DFT results

## Ni7Al2Ge2 (space group P-6m2)
DFT-r2SCAN results
remark: doubtful: it includes the strain energy of another functional's geometry
formation energy: -0.35 eV/atom

## CoNi3Si8 (space group Cmmm)
GFN1-xTB (tight binding) results
volume: 14.5 Å³/atom